Computed values

- amorphous Si₃N₄ surface with 4.3 NH₂ nm⁻² and 4.3 NH nm⁻², reaction N-H* + Hf(NMe2)4 → N-Hf(NMe2)3* + HNMe2 (Hf(NMe2)4 = tetrakis(dimethylamido)hafnium), 1.16 nm² cell: optB88-vdW//r2SCAN+rVV10 (remark: not checked against measurements; includes a surface proton's move; its edge-sharing tetrahedra may be unusually reactive; one patch of a glass that a learned potential made; the slab has a lower form) reaction energy with the products still adsorbed, referenced to the separated reactants -1.04 eV, E(separated products) − E(separated reactants) -0.40 eV, ΔE_rxn (separated reactants → separated products, surface annealed) -1.14 eV, by-product desorption energy 0.64 eV
- the reaction CH3CH2CH2* → CH3CH2CH* + H* on Si/Ti-terminated C54-TiSi2(131) (axes a < b < c): optB88-vdW//rev-vdW-DF2 (remark: not checked against measurements) reaction energy E_rxn, non-interacting separate adsorbates -0.03 eV
- fragmentation of surface-bound Ru(cyclo[C(CHCH₃)CHCHCHCHCH])(chd) into Ru(chd) and cyclo[C(CHCH₃)CHCHCHCHCH] adsorbates on ruthenium (0001), chd: 1,3-cyclohexadiene: r2SCAN+rVV10//rev-vdW-DF2 (remark: this method puts whole depositions too far uphill) reaction energy E_rxn, non-interacting separate adsorbates -0.41 eV
- reaction CHC(O)CHO* + O* → CHC(O)CO* + OH* on the Cu(111) surface: r2SCAN+rVV10//rev-vdW-DF2 (remark: not checked against measurements) reaction energy E_rxn, non-interacting separate adsorbates 0.05 eV
- *Al(C₂H₅)₃ + *RuF₅ → *Al(C₂H₅)₃F + *RuF₄ on Al-terminated RuAl(100): r2SCAN+rVV10//rev-vdW-DF2 (remark: this method puts whole depositions too far uphill) reaction energy E_rxn, non-interacting separate adsorbates -1.86 eV
- disordered RuO₂ layer on Ru(0001), with 3.8 OH per nm² (a model of ruthenium's native oxide), reaction O-H* + Hf(NMe2)4 → O-Hf(NMe2)3* + HNMe2 (Hf(NMe2)4 = tetrakis(dimethylamido)hafnium), 1.57 nm² cell: r2SCAN+rVV10 (remark: not checked against measurements; one patch of a glass that a learned potential made) reaction energy with the products still adsorbed, referenced to the separated reactants -3.56 eV, E(separated products) − E(separated reactants) -2.68 eV, by-product desorption energy 0.88 eV
- hydroxylated wurtzite ZnO(0001), with 5.6 bridging OH per nm², reaction O-H* + O-GaEt2* → (O)2GaEt* + C2H6 (later ligand exchange; following O-H* + GaEt3 → O-GaEt2* + C2H6; the grafted Ga is bonded to one O and one OH of the surface), 1.08 nm² cell: ωB97M-V//r2SCAN+rVV10 (remark: not checked against measurements; may be largely strain; the polar slab has an unscreened field) net reaction energy to the desorbed, separated products 0.91 eV, reaction energy ΔE before by-product desorption, products adsorbed 0.54 eV, product desorption energy 0.37 eV
- dissociation of AlH(N(CH₃)₃)* into Al(N(CH₃)₃)* and H* on Al/Co-terminated CoAl(110): optB88-vdW//rev-vdW-DF2 (remark: this method puts whole depositions too far uphill) reaction energy E_rxn, non-interacting separate adsorbates -0.22 eV
- decomposition of surface-bound CH₂CH₂OH to surface-bound CH₂CHOH and hydrogen adatom on W(110): RPBE//rev-vdW-DF2 (remark: not checked against measurements) reaction energy E_rxn, non-interacting separate adsorbates -0.47 eV
- bare TiN(100), reaction butanal → C4H8O* (in which its C bonds to the surface's N), 1.16 nm² cell: RPBE//r2SCAN+rVV10 (remark: not checked against measurements) reaction energy with the products still adsorbed, referenced to the separated reactants 0.36 eV
- Ti–ring bond cleavage on Al-terminated Al₃Ti(110) (Ti(cyclo[CCHCHCHCH])Cl₃* → TiCl₃* + cyclo[CCHCHCHCH]*): RPBE//rev-vdW-DF2 (remark: this method puts whole depositions too far uphill) reaction energy E_rxn, non-interacting separate adsorbates 0.43 eV
- the reaction CH3NC(CH3)NC* → CH2NC(CH3)NC* + H* on Ir(111): r2SCAN+rVV10//rev-vdW-DF2 (remark: not checked against measurements) reaction energy E_rxn, non-interacting separate adsorbates -0.48 eV
- clean (10-10) facet of GaN, etch step COF2(g) → COF (on 1 Ga and 1 N) + F (on 1 Ga) (COF2 breaking its C-F bond), 0.99 nm² cell: RPBE//r2SCAN+rVV10 (remark: not checked against measurements) product energy relative to the separated reactants -2.70 eV
- otherwise clean Si(001)-2×1, with its top layer of Ge, reaction SiH2Cl* → SiH2* + Cl* (decomposition of an adsorbed fragment; the group's Cl moves to a surface Ge atom that is three or more bonds from its site, and its Si atom bonds to a surface Ge atom that is two bonds from its site) at the two atoms of one dimer (Ge-SiH2Cl and Ge-Cl), 2.36 nm² cell: RPBE//r2SCAN+rVV10 (remark: not checked against measurements; a state with two lone dangling bonds may have a lower, spin-polarized form) reaction energy 0.68 eV
- clean Mo(110), reaction [CH3S]* + MoCl5 → Cl* + [CH3S]MoCl4 at a full inhibitor layer of methanethiol (bound by MeSH → CH3S* + ½ H2; 7.8 per nm²), 1.54 nm² cell: optB88-vdW//r2SCAN+rVV10 (remark: not checked against measurements; the separated products may be too high) E(separated products) − E(separated reactants) -0.39 eV
- reaction CHC* → CH* + C* on Co/Si-terminated CoSi(100) precovered with 12.8 Si per nm², 1.17 nm² cell: rev-vdW-DF2 (remark: not checked against measurements; the surface itself rearranges; the products may have a lower form, or attract) reaction energy E_rxn, non-interacting separate adsorbates 0.57 eV
- elementary step Ni(CH₂CCH₂)* → Ni* + CH₂CCH₂* on the Si-terminated NiSi₂(111) slab: RPBE//rev-vdW-DF2 (remark: this method puts whole depositions too far uphill) reaction energy E_rxn, non-interacting separate adsorbates -0.29 eV
- H-passivated Si(001)-2×1, except at the reaction site, with a single subsurface P atom just below that site, reaction Ge2H6(g) → GeH3* + GeH3* (dissociative adsorption) at the two atoms of one dimer (bare Si and bare Si), 2.36 nm² cell: HSE06-D3(BJ)//r2SCAN+rVV10 (remark: not checked against measurements; its electronic state is in doubt) reaction energy from separated reactants to product -1.90 eV
- clean strained-Ge (001) surface (2×1, +1.5% in-plane strain), reaction BH3(g) → BH2* + H* (dissociative adsorption) at the two atoms of one dimer (bare Ge and bare Ge), 2.64 nm² cell: rev-vdW-DF2//r2SCAN+rVV10 (remark: not checked against measurements; other bonds change too) reaction energy from separated reactants to product -1.24 eV
- the reaction tmeda* + O* → CH3N(CH3)CH2CHN(CH3)CH3* + OH* on Co(0001), tmeda: tetramethylethylenediamine: r2SCAN+rVV10//rev-vdW-DF2 (remark: not checked against measurements) reaction energy E_rxn, non-interacting separate adsorbates -0.15 eV
- amorphous SiO₂ surface with an OH density of 4.1 nm⁻², reaction O-H* + MoO2Br2 → O-MoO2Br* + HBr, 1.45 nm² cell: rev-vdW-DF2//r2SCAN+rVV10 (remark: not checked against measurements; one patch of a glass that a learned potential made; the slab has a lower form) reaction energy with the products still adsorbed, referenced to the separated reactants -0.08 eV, E(separated products) − E(separated reactants) 0.26 eV, by-product desorption energy 0.34 eV
- reaction Rh(EtCp)(cod)* + O* → Rh(cyclo[C(CHCH3)CHCHCHCH])(cod)* + OH* on Rh(111), cod: 1,5-cyclooctadiene: r2SCAN+rVV10//rev-vdW-DF2 (remark: this method puts whole depositions too far uphill; the slab's lower magnetic state isn't used) reaction energy E_rxn, non-interacting separate adsorbates -1.81 eV
- dissociation of MoCl₂* into MoCl* and Cl* on Si-terminated hexagonal MoSi₂(10-11): r2SCAN+rVV10//rev-vdW-DF2 (remark: this method puts whole depositions too far uphill; a bond is so stretched that an adsorbate may be little more than its pieces) reaction energy E_rxn, non-interacting separate adsorbates -0.36 eV
- bond cleavage in MoNI₂* yielding MoNI* and I* on the Mo/N-terminated (001) facet of β-phase Mo₂N: optB88-vdW//rev-vdW-DF2 (remark: this method puts whole depositions too far uphill) reaction energy E_rxn, non-interacting separate adsorbates -0.53 eV